First-principles data

formula	symmetry	theory	lowest q = 0 optical phonon frequency ν_opt (minus sign if imaginary) [1/cm]
HfRuFeGe (hafnium ruthenium iron germanide)	F-43m	MACE-MPA-0 (machine-learned potential)	182.4